{"compound": "Sc3 Se2 Si1", "space_group": "Immm", "method": "DFT (r2SCAN)", "compression modulus [GPa]": 84}
{"compound": "beta-PrZnPO", "space_group": "R-3m", "method": "DFT (r2SCAN)", "mean Bader charge on praseodymium atoms [e]": 2.07, "mean Bader charge on zinc atoms [e]": 0.66, "mean Bader charge on phosphorus atoms [e]": -1.31, "mean Bader charge on oxygen atoms [e]": -1.41}
{"compound": "CuCrHfSe4", "space_group": "Imma", "method": "DFT (r2SCAN)", "E_hull [meV atom⁻¹]": 5, "cohesive energy of the solid [eV per atom]": 4.42, "theoretical density [g cm⁻³]": 6.66, "formation energy per atom including spin-orbit coupling [eV per atom]": -1.014}
{"compound": "rubidium thallium zinc fluoride (Rb3TlZn2F8)", "space_group": "P-3m1", "method": "DFT (r2SCAN)", "r2SCAN band gap without spin-orbit coupling [eV]": 4.36}
{"compound": "MgPdAu", "space_group": "Cm", "method": "DFT (r2SCAN)", "elastic stiffness C44 [GPa]": 65.8, "elastic stiffness C55 [GPa]": 41.3, "elastic stiffness C66 [GPa]": 62.5, "elastic stiffness C15 [GPa]": 18.5, "elastic stiffness C25 [GPa]": 1.5, "elastic stiffness C35 [GPa]": -17.3}
{"compound": "barium copper sulfide (BaCuS2)", "space_group": "P4/nmm", "method": "DFT (r2SCAN)", "interband ε2 at 0.5 eV": 3.4, "interband ε2 at 0.75 eV": 2.9, "interband ε2 at 1 eV": 2.7, "interband ε2 at 1.25 eV": 2.0, "interband ε2 at 1.5 eV": 2.5, "interband ε2 at 2 eV": 1.4}
{"compound": "sodium cerium plutonium sulfide (Na3Ce3PuS8)", "space_group": "R-3m", "method": "hybrid DFT (HSE06)", "calculated E_gap [eV]": 1.33}
{"compound": "Zr-Au-Zn compound Zr3AuZn3", "space_group": "Imm2", "method": "DFT (r2SCAN)", "volume [Å^3/atom]": 18.5}